rev-vdW-DF2 gives the band of the antisymmetric Sn-C stretch of CH3 bonded to Sn (one mode per cell) at the reacting site after the step O-SnMe3* + H2O → O-SnMe2(OH)* + CH4 (earlier: SnMe4 binds at O-H and loses Me as CH4) on amorphous InGaZnO4 with a surface OH density of 6.9 nm⁻² (1.2 nm² supercell) (remark: one small patch, and a learned potential made the glass; the product may have lower forms) a mean length of the stretching bonds of 2.141 Å.

r2SCAN+rVV10 predicts that the band of the symmetric C-H stretch of CH3 bonded to Pt (3 modes per cell) at the reacting site after the step Pt(MeCp)Me3 → C9H15Pt* + H* (Pt(MeCp)Me3 dissociates at a C-H bond of the ring's methyl) on (2×2)-O/Ir(111), 0.25 ML in fcc hollow sites (1.0 nm² supercell) (remark: the product may have lower forms) has a mean length of the stretching bonds of 1.092 Å and a Cartesian force constant between the bond's two atoms (along the bond) of 30.5 eV/Å².

rev-vdW-DF2 predicts that the band of the Mo-C stretch of CH3 bonded to In and Mo (one mode per cell) at the reacting site after the step InMe3 → InMe2* + Me* on bare Mo(110) (1.1 nm² cell) (remark: the product may have lower forms) has a mean length of the stretching bonds of 2.232 Å.

r2SCAN+rVV10 gives the band of the antisymmetric Mo-Cl stretch of Cl bonded to Mo (one mode per cell) at the reacting site before the step O-H* + (O)2MoCl3* → (O)3MoCl2* + HCl (earlier: MoCl5 binds at O-H and loses Cl as HCl, then the grafted group loses Cl as HCl to another O-H) on amorphous SiO2 with a surface OH density of 4.1 nm⁻² (1.5 nm² supercell) (remark: one small patch, and a learned potential made the glass) a mean length of the stretching bonds of 2.330 Å.

rev-vdW-DF2 predicts that the band of the O-H stretch of hydrogen-bonded OH bonded to three La (one mode per cell) at the reacting site after the step O-H* + MoO2Cl2 → O-MoO2Cl* + HCl on (0001)-oriented hexagonal La2O3 with a hydroxylated surface (OH coverage: 10.0 nm⁻²) (1.2 nm² supercell) (remark: one of several forms of this termination; the product may have lower forms) has a mean length of the stretching bonds of 0.976 Å.

r2SCAN+rVV10 gives the band of the antisymmetric C-H stretch of CH3 bonded to C (6 modes per cell) at the reacting site after the step Cu(acac)2 → Cu(acac)* + acac* on clean Ru(0001) (1.0 nm² supercell) (remark: the product may have lower forms) a mean length of the stretching bonds of 1.093 Å and a Cartesian force constant between the bond's two atoms (along the bond) of 30.1 eV/Å².

GGA-PBEsol gives the band of the Mo-N stretch of N bonded to Mo and three Ti (mixed with the symmetric Ti-N stretch of N bonded to Mo and three Ti; one mode per cell) at the reacting site after the step N-H* + MoO2Cl2 → N-MoO2Cl* + HCl on TiN(111), with a full layer of NH in the places of the next N (0.9 nm² cell) (remark: an idealized termination; the product may have lower forms) a mean length of the stretching bonds of 1.857 Å.

GGA-PBEsol gives the band of the Si-H stretch of SiH bonded to three Si (2 modes per cell) beside the reacting site before the step SiH2Cl2(g) → SiH2Cl* + Cl* (at two bonded surface atoms (bare Ge and bare Ge)) on otherwise H-covered Si(110) (1.3 nm² cell) a mean length of the stretching bonds of 1.510 Å.

rev-vdW-DF2 predicts that the band of the symmetric Mo-O stretch of O bonded to Hf and Mo (mixed with the bend of OH bonded to two Hf; 2 modes per cell) at the reacting site after the step O-H* + MoO2Cl2 → O-MoO2Cl* + HCl on amorphous HfO2 with 6.7 OH per nm² (1.2 nm² cell) (remark: one small patch, and a learned potential made the glass; the product may have lower forms) has a mean length of the stretching bonds of 1.796 Å.

r2SCAN+rVV10 gives the band of the Hf-O stretch of O bonded to Hf and Zr (one mode per cell) at the reacting site before the step O-HfCl3* + H2O → O-HfCl2(OH)* + HCl (earlier: HfCl4 binds at O-H and loses Cl as HCl) on hydroxylated monoclinic ZrO2(-111) (bridging OH density 4.5 nm⁻²) (1.3 nm² supercell) a mean length of the stretching bonds of 1.894 Å and a Cartesian force constant between the bond's two atoms (along the bond) of 22.6 eV/Å².

GGA-PBEsol gives the band of the antisymmetric Al-C stretch of CH3 bonded to Al (one mode per cell) at the reacting site after the step O-SiMe3* + AlMe3 → O-AlMe2* + SiMe4 (earlier: SiMe3(NMe2) binds at O-H and loses NMe2 as HNMe2) on hydroxyl-covered (0001) face of alpha-Al2O3 with 15.3 bridged OH groups/nm² (1.4 nm² supercell) (remark: the product may have lower forms) a mean length of the stretching bonds of 2.001 Å.

GGA-PBEsol predicts that the band of the Si-N stretch of NH2 bonded to Ru and Si (mixed with the motion of the slab's own bonds; one mode per cell) at the reacting site after the step Ru(dmbd)(CO)3 → Ru(dmbd)(CO)2* + CO (dmbd = 2,3-dimethylbutadiene) on β-Si3N4(0001) with 6.0 NH2 and 6.0 NH per nm² (1.5 nm² cell) (remark: the product may have lower forms) has a mean length of the stretching bonds of 1.791 Å.

GGA-PBEsol gives the band of the Si-C stretch of CH3 bonded to Si (one mode per cell) at the reacting site after the step SiMe3(NMe2) → SiMe3* + NMe2* on clean W(110) (1.1 nm² supercell) (remark: the product may have lower forms) a mean length of the stretching bonds of 1.903 Å.

rev-vdW-DF2 gives the band of the S-H stretch of hydrogen-bonded SH2 bonded to Zn (one mode per cell) at the reacting site after the step S-H* + HfCl4 → S-HfCl3* + HCl on zincblende ZnS(110) surface with one H2S adsorbed per surface Zn atom and 1/3 of the molecules dissociated to SH + H (1.2 nm² supercell) (remark: the product may have lower forms) a mean length of the stretching bonds of 1.396 Å.

r2SCAN+rVV10 predicts that the band of the In-O stretch of O bonded to In and Mo (mixed with the skeletal bend at Mo bonded to As, Cl and two O; skeletal bend at In bonded to three As and O; one mode per cell) at the reacting site after the step MoO2Cl2 → MoO2Cl* + Cl* on bare InAs(110) (1.6 nm² cell) (remark: the product may have lower forms) has a mean length of the stretching bonds of 2.439 Å, a Cartesian force constant between the bond's two atoms (along the bond) of 0.0 eV/Å² and a share of the named motion in the band of 39 %.

r2SCAN+rVV10 gives the band of the symmetric Hf-N stretch of N bonded to two C and Hf (mixed with the rock of CH3 bonded to N; symmetric N-C stretch of CH3 bonded to N; one mode per cell) at the reacting site after the step Ge-H* + Hf(NMe2)4 → Ge-Hf(NMe2)3* + HNMe2 on H-terminated Ge(111) (one H per surface Ge atom) (1.2 nm² supercell) (remark: the product may have lower forms) a mean length of the stretching bonds of 2.008 Å, a Cartesian force constant between the bond's two atoms (along the bond) of 20.0 eV/Å² and a share of the named motion in the band of 47 %.

GGA-PBEsol predicts that the band of the Si-O stretch of O bonded to Mo and Si (mixed with the Mo-O stretch of O bonded to Mo and Si; bend of GeH bonded to three Si; one mode per cell) at the reacting site after the step O-H* + MoO2Cl2 → O-MoO2Cl* + HCl on Si0.5Ge0.5(100) surface with OH on the dimer Si and H on the dimer Ge, in a zigzag pattern along each row (1.2 nm² supercell) (remark: one random arrangement of the alloy; the product may have lower forms) has a mean length of the stretching bonds of 1.706 Å.

rev-vdW-DF2 predicts that the band of the antisymmetric Co-C stretch of CH bonded to two C and Co (2 modes per cell) at the reacting site after the step CoCp(CO)2 → Co(C5H5)(CO)* + CO* on clean Rh(111) (1.0 nm² supercell) (remark: the product may have lower forms) has a mean length of the stretching bonds of 2.080 Å.

GGA-PBEsol gives the band of the symmetric N-H stretch of NH2 bonded to Hf (2 modes per cell) at the reacting site before the step N-H* + N-Hf(NH2)3* → (N)2Hf(NH2)2* + NH3 (earlier: HfCl4 binds at N-H and loses Cl as HCl, then NH3 replaces the grafted group's Cl with NH2, releasing HCl (three times)) on AlN(10-10), with one NH2 on each top Al and one H on each top N (0.9 nm² cell) (remark: another conformer than in r2SCAN+rVV10) a mean length of the stretching bonds of 1.022 Å.